HSE06 on r2SCAN geometries predicts that a Ga atom (neighbours O at 1.80, 1.83 and 1.89 Å; H at 1.57 Å; nearest metal Zn at 2.72 Å; 1.57 Å from the defect) at an O vacancy holding two H (charge 0; as two H on metals; the missing O was bonded to 2 In and 1 Ga; nearest metals Ga at 1.9 Å, In at 2.3 Å, In at 2.3 Å, In at 3.5 Å and Zn at 4.0 Å) in InGaZnO₄ in a low-density amorphous state at 4.75 g/cm³ (remark: such values missed their lab check; a learned potential made the glass) has a ⁷¹Ga quadrupolar coupling constant C_Q of 23.6 MHz and a quadrupolar asymmetry of 0.42.